First-principles data

With r²SCAN, we obtain for a (011)-oriented surface of CrCuMnO4 (space group Imma) (terminated by half a layer of Mn, with Cu beneath) a surface energy γ of 1.37 J m⁻².

With r2SCAN+rVV10 with HSE06 band edges, we obtain for Vac_O in O5V2 (space group Cmcm) (8f site at (0, 0.25, 0.57), in equilibrium with the host's decomposition products) (remark: further charges may be stable; From another starting structure this defect rearranged the whole cell, so a lower form exists, its energies are upper limits, and its levels may be wrong) a formation energy with the Fermi level at midgap of 1.89 eV.

Calculations on a (11-20)-oriented surface of Br3CsMg (space group P63/mmc) (Br-terminated, with CsMgBr beneath) with r2SCAN+rVV10 yield an E_SS − E_V (filled surface states) of 0.28 eV and a directionally averaged tensile surface stress of -0.1 N/m.

With r2SCAN with HSE06 band edges, we obtain for N_Se in Al2Se4Zn (space group I-4) a (+/0) donor level above the valence band of 0.07 eV, a (+/0) donor level below the conduction band of 3.23 eV, a (0/-) acceptor level above the valence band of 0.85 eV and a (0/-) acceptor level below the conduction band of 2.45 eV.